Simulation summary

DFT (PBE) predicts that Ti2SiGe (C2/m, monoclinic) (+2% biaxial strain in the (001) plane, other dimensions held) (remark: without LO-TO splitting) has a maximum zone-center phonon frequency (no LO-TO splitting) of 308 cm^-1.